Simulation summary

[PBE+D3] gallium phosphide in No. 166, (0001)-oriented surface, 19.3 Å film: surface energy = 1.6 J/m²; vs measured: GaP (F-43m): surface energy = 1.5 J/m² (single crystal, (110) face, indentation bend fracture)
[MACE-MPA-0 (machine-learned potential)] B2 FeCo in No. 221: Debye characteristic temperature from elastic data = 540.6 K